Computed values

Calculations on the surface reaction HCOOH_ads → COOH_ads + H_ads on Mo(110) with 4.5 × 10¹⁴ cm⁻² of preadsorbed N(CH3)2 (surface cell area 1.12 nm²) with optB88-vdW//rev-vdW-DF2 (remark: the same calculation in rev-vdW-DF2 missed its lab check on clean surfaces' barriers; the layer rearranges into a higher form than its reference, and a lower one may exist; any barrier to entering the layer is left out) yield a transition-state level on the energy profile, with the gas-phase reactant as zero of -0.72 eV.
Calculations on the surface reaction H2O(ads) → OH(ads) + H(ads) on Rh(211) precovered with 1.7 ethylcyclopentadienyl groups per nm² (surface cell area 1.78 nm²) with r²SCAN+rVV10//rev-vdW-DF2 (remark: the same calculation in rev-vdW-DF2 missed its lab check on clean surfaces' barriers; any barrier to entering the layer is left out; the slab's lower magnetic state isn't used) yield a transition-state level on the energy profile, with the gas-phase reactant as zero of -0.02 eV.
With optB88-vdW//rev-vdW-DF2, we obtain for the reaction CH3CH2OH* → CH2CH2OH* + H* on Ru(0001) precovered with 11.8 F per nm² (1.02 nm² cell) (remark: the same calculation in rev-vdW-DF2 missed its lab check on clean surfaces' barriers; the barrier may be too high, as the path starts above the reactants' lowest state; any barrier to entering the layer is left out) a transition-state level on the energy profile, with the gas-phase reactant as zero of 0.18 eV.